First-principles data

formula, symmetry, theory, result
Ag3Bi3AlS8, R-3m, r²SCAN, L* (CIELAB colour) 70; color coordinate a* 1; colour coordinate b* -7; C*ab 7
OsTc2O8, P-3m1, r²SCAN+rVV10, number of electrons in occupied 5d states per Os atom 5.7; Os 5d-band center vs. VBM (occupied states) -3.67 eV; number of electrons in occupied 4d states per Tc atom 4.4; Tc 4d-band center vs. VBM (occupied states) -6.71 eV; number of electrons in occupied 2p states per O atom 4.7; O 2p-band center vs. VBM (occupied states) -5.48 eV